Computed values

Formula	Case	Theory	Remark	Result
elementary step CHNH₂* + * → CHNH* + H* on Rh(111)	-	harmonic transition-state theory on rev-vdW-DF2	this method missed its lab check on barriers	log10 of the forward rate constant in s⁻¹ (200 °C) 5.0; log10 of the forward rate constant in s⁻¹ (300 °C) 6.5; log10 of the forward rate constant in s⁻¹ (400 °C) 7.6; log10 of the backward rate constant in s⁻¹ (300 °C, per site at unit coverages) 4.2
elementary step MoO₂Cl* + * → MoOCl* + O* on Mo(111)	-	harmonic transition-state theory on r²SCAN+rVV10//rev-vdW-DF2	the same calculation in rev-vdW-DF2 missed its lab check on barriers	log10 of the forward rate constant in s⁻¹ (200 °C) 2.1; log10 of the forward rate constant in s⁻¹ (300 °C) 4.1; log10 of the forward rate constant in s⁻¹ (400 °C) 5.5; log10 of the backward rate constant in s⁻¹ (300 °C, per site at unit coverages) 7.0
elementary step CH₂C(CH₂)CHO* + * → CH₂C(CH₂)CO* + H* on Ru(0001)	-	harmonic transition-state theory on rev-vdW-DF2	this method missed its lab check on barriers	log10 of the forward rate constant in s⁻¹ (200 °C) 10.8; log10 of the forward rate constant in s⁻¹ (300 °C) 11.3; log10 of the forward rate constant in s⁻¹ (400 °C) 11.6; log10 of the backward rate constant in s⁻¹ (300 °C, per site at unit coverages) 8.5
reaction Ir(EtCp)(cod)* → Ir(cod)* + (EtCp)* on Ir(111)	cod: 1,5-cyclooctadiene	harmonic transition-state theory on optB88-vdW//rev-vdW-DF2	the same calculation in rev-vdW-DF2 missed its lab check on barriers; the saddle is mainly another motion than the bond's breaking	log10 of the forward rate constant in s⁻¹ (200 °C) 4.8; log10 of the forward rate constant in s⁻¹ (300 °C) 6.3; log10 of the forward rate constant in s⁻¹ (400 °C) 7.3; log10 of the backward rate constant in s⁻¹ (300 °C, per site at unit coverages) -17.3; log10 of the reaction probability per collision from the gas (300 °C) -0.1